First-principles data

Compound; Symmetry; Case; Theory; Result
Pb3CaTe4; Cmmm; -; DFT (PBEsol); lowest optical phonon at the zone centre (negative if imaginary) 26.84 cm⁻¹
iron rhodium germanide FeRh4Ge3; P4/mmm; -; DFT (r2SCAN); lowest optical phonon at the zone centre (negative if imaginary) 42.71 cm⁻¹
magnesium yttrium hafnium oxide MgY2HfO6; R-3; -; DFT (PBEsol); "lowest optical phonon at the zone centre (negative if imaginary) 124.0 cm⁻¹; mean electronic relative permittivity 4.234; long-wavelength refractive index (mean over directions) 2.058; birefringence (extraordinary less ordinary index) -0.225"
ruthenium silicide Ru3Si; Fm-3m; cell parameters taken from Fe3Si; hybrid DFT (HSE06); lowest optical phonon at the zone centre (negative if imaginary) 247.3 cm⁻¹
calcium aluminum tantalum oxide Ca2AlTaO6; Fm-3m; cell parameters taken from Sr2AlTaO6; DFT (PBEsol); lowest optical phonon at the zone centre (negative if imaginary) -182.7 cm⁻¹
strontium ruthenium oxide SrRu2O6; P-31m; -; DFT (r2SCAN); lowest optical phonon at the zone centre (negative if imaginary) 104.7 cm⁻¹
In2Ga2N3As; P3m1; -; PET-MAD-S 1.6 (machine-learned potential); lowest optical phonon at the zone centre (negative if imaginary) 50.83 cm⁻¹
intermetallic ScTiIrGa; P4mm; -; hybrid DFT (HSE06); lowest optical phonon at the zone centre (negative if imaginary) 98.14 cm⁻¹
MgHg4SSeTe3; Cm; -; DFT (PBEsol); lowest optical phonon at the zone centre (negative if imaginary) 18.01 cm⁻¹
Hf3ZrS8; P-3m1; -; BEEF-vdW; lowest optical phonon at the zone centre (negative if imaginary) 52.53 cm⁻¹
ordered Sn0.125Si0.375Ge0.5; P3m1; P = 1 GPa; DFT (PBEsol); lowest optical phonon at the zone centre (negative if imaginary) 43.02 cm⁻¹
intermetallic Ti2TaW5; C2/m; (001)-plane biaxial strain: +4.5%; EAM (force field); lowest optical phonon at the zone centre (negative if imaginary) 75.93 cm⁻¹
ordered In0.75Al0.25As; P3m1; -; DFT (PBEsol); "lowest optical phonon at the zone centre (negative if imaginary) 35.43 cm⁻¹; mean lattice thermal conductivity at 300 K 14.82 W/(m K); lattice thermal conductivity across the c axis at 300 K 16.19 W/(m K); mean lattice thermal conductivity at 300 K with a single isotope of each element 14.83 W/(m K)"
molybdenum cobalt silicide MoCo3Si4; R3; -; DFT (PBEsol); lowest optical phonon at the zone centre (negative if imaginary) 147.5 cm⁻¹
PoGa2S4; I4/m; +3.6% biaxial strain in the (001) plane, other dimensions held; DFT (r2SCAN); "lowest optical phonon at the zone centre (negative if imaginary) 87.60 cm⁻¹; mean electronic relative permittivity 6.186; long-wavelength refractive index (mean over directions) 2.487; birefringence (extraordinary less ordinary index) -0.391"
CaMg2P2O8; P-3; -; DFT (r2SCAN); "lowest optical phonon at the zone centre (negative if imaginary) 90.23 cm⁻¹; mean electronic relative permittivity 2.403; long-wavelength refractive index (mean over directions) 1.550; birefringence (extraordinary less ordinary index) 0.001"